{"formula": "In4La3Ge", "sg": "#140", "case": "Tl_In defect, site fraction 1/16", "xc": "optB88-vdW", "remark": "doubtful: the cells may differ in a second way, such as a distortion that only some of them made, so their differences needn't come from the stated change", "electronic DOS in a window of about ±0.4 eV centered on the Fermi energy [states/eV per atom]": 0.656}
{"formula": "Ti3PtSi4", "sg": "Pm", "case": "neutral Ti vacancy (site 1 of 3), 32-atom cell", "xc": "r2SCAN", "electronic DOS in a window of about ±0.4 eV centered on the Fermi energy [states/eV per atom]": 0.518}
{"formula": "Ir3Ru7", "sg": "#187", "case": "Cu_Ru defect (site 1 of 4), 14.3% Cu-doped", "xc": "HSE06", "electronic DOS in a window of about ±0.4 eV centered on the Fermi energy [states/eV per atom]": 0.702}
{"formula": "NbScSi (1 0 0)", "sg": "#139", "case": "7.7 Å thick film", "xc": "HSE06", "theoretical bandgap energy [eV]": 0.00}
{"formula": "InAuHf", "sg": "#187", "case": "Cu_Au defect, site fraction 1/12", "xc": "PBEsol", "energy of substitution [eV]": 0.56}
{"formula": "TiW2AgAl5", "sg": "Fmm2", "case": "(010) surface, 6.7 Å film", "xc": "MACE-MPA-0 (machine-learned potential)", "surface energy [J/m2]": 2.03}
{"formula": "Y2CN2O2", "sg": "#194", "case": "B_C defect, site fraction 1/6", "xc": "HSE06", "remark": "doubtful: it includes the strain energy of another functional's geometry", "energy of substitution [eV]": 1.27}
{"formula": "KNCO", "sg": "#160", "case": "Ge_N defect, site fraction 1/16", "xc": "r2SCAN", "net magnetic moment of the simulation cell (spin only) [Bohr magnetons]": 1, "largest local magnetic moment (spin contribution) [Bohr magnetons]": 0.093}
{"formula": "Ta2Ti4C5 (1 1 0)", "sg": "#12", "case": "13.3 Å thick film", "xc": "AM05", "electronic DOS in a window of about ±0.2 eV centered on the Fermi energy [states/eV per atom]": 0.433}
{"formula": "In7Pd2Ca", "sg": "#139", "case": "V_In^{0} defect (5-fold site), 30-atom simulation cell", "xc": "vdW-DF-cx", "electronic DOS in a window of about ±0.4 eV centered on the Fermi energy [states/eV per atom]": 0.416}
{"formula": "ZnAgPd3", "sg": "#12", "xc": "WC", "electronic DOS in a window of about ±0.4 eV centered on the Fermi energy [states/eV per atom]": 0.492}
{"formula": "TiSn2S2Se4", "sg": "C2/m", "xc": "r2SCAN+D3(BJ)", "V/N [Å³/atom]": 24.0}
{"formula": "ordered Mg0.4Cd0.2Zn0.4O", "sg": "#5", "case": "V_Mg^{0} defect, 30-atom simulation cell", "xc": "PBEsol", "theoretical largest E_g near the Fermi energy [eV]": 1.285, "theoretical E_gap (HOMO-LUMO) [eV]": 0.000}
{"formula": "TaS2", "sg": "#166", "xc": "HSEsol", "electronic DOS in a window of about ±0.4 eV centered on the Fermi energy [states/eV per atom]": 0.397}
{"formula": "AlYGe", "sg": "#139", "case": "Zn_Al defect, site fraction 1/10", "xc": "PET-MAD-S 1.6 (machine-learned potential)", "energy of substitution [eV]": 0.04}
{"formula": "NbTi5 (0 1 0)", "sg": "#38", "case": "9.8 Å thick film", "xc": "vdW-DF2", "remark": "doubtful: it includes the strain energy of another functional's geometry", "surface energy [J/m2]": 1.75}